First-principles data

According to HISS, La₁₂PdAuIn₄ [P6̄2m] (remark: doubtful: the cell and its end members may not have kept one structure) has a ΔE_mix vs. P6̄2m La₆PdIn₂ and P6̄2m La₆AuIn₂ of -4.304 meV per atom.